Simulation summary

## ordered Ba₀.₅Sr₀.₅ZrO₃ (P4/mmm), (001) biaxial strain, ε = -1%
DFT-PBEsol results
energy relative to the unstrained cell: 3.748 meV/atom
mean in-plane stress, positive in tension: -3.956 GPa

## Ga2ScAlO6 (P1), +0.5% biaxial strain in the (100) plane
DFT (r2SCAN) results
hole mass (harmonic mean over directions): 3.397 m_e
energy relative to the unstrained cell: 0.379 meV/atom
mean in-plane stress, positive in tension: 1.114 GPa